Task: estimate the r²SCAN+D3(BJ) result for C₂N₂S (space group Cmce) (cell parameters taken from C₂N₂Se).
Answer: mean electron mass 1.47 m_e

Task: estimate the DFT-PBEsol result for H3GaNF3 (space group Aem2) (+1.5% biaxial strain in the (010) plane).
Answer: mean electron mass 0.54 m_e

As measured, ZnS (hexagonal (C6v)) has an electron mass of 0.28 m_e (single crystal).
Q: What does mBJ give for zinc sulfide (space group P3m1)?
A: The mean electron mass is 0.27 m_e.

Q: What does revTPSS give for SrPb₂Se₃ (space group Immm)?
A: The mean electron mass is 0.22 m_e.

Task: estimate the DFT-r2SCAN result for Zr2SiGeO8 (space group I-4m2) (remark: doubtful: two programs disagree under PBEsol).
Answer: mean electron mass 1.78 m_e

Q: What does DFT-r2SCAN give for RbKNaAs (space group P63mc)?
A: The mean electron mass is 0.14 m_e.

Q: What does DFT (LDA) give for CH₄N₂Se (space group P2₁2₁2) (1 GPa)?
A: The mean electron mass is 1.20 m_e.

Q: What does r²SCAN+D3(BJ) give for C10H8N2S2 (space group P21/c) (at 3 GPa)?
A: The mean electron mass is 1.13 m_e.

Q: What does GLLB-SC give for HfZr₂Se₆ (space group P-31c) (+2% (0001) biaxial strain)?
A: The mean electron mass is 0.64 m_e.

Q: What does r²SCAN+D3(BJ) give for β-magnesium pyrovanadate ((001)-plane biaxial strain: +3%, cell clamped out of plane) (remark: doubtful)?
A: The mean electron mass is 3.76 m_e.

Q: What does rev-vdW-DF2 give for ScOF (space group Pmmn) (remark: doubtful)?
A: The mean electron mass is 1.83 m_e.

Task: estimate the TASK result for CoRh₃As₄S₄ (space group R3).
Answer: mean electron mass 0.55 m_e

In the lab, unstrained KTaO3 (perovskite, Pm-3m) shows an electron mass of 0.69 m_e.
Task: estimate the DFT-r2SCAN result for potassium tantalate (space group Pm-3m) (-0.5% (110) biaxial strain).
Answer: mean electron mass 0.41 m_e

Task: estimate the DFT (LDA) result for VS₂H (space group R3m).
Answer: mean electron mass 0.89 m_e

Task: estimate the DFT-PBEsol result for strontium pyrotantalate (space group Cmc2₁) (+3% (001) biaxial strain).
Answer: mean electron mass 0.76 m_e

Task: estimate the DFT (LDA) result for orthorhombic potassium aluminate ((001)-plane biaxial strain: +1.6%, cell clamped out of plane).
Answer: mean electron mass 0.43 m_e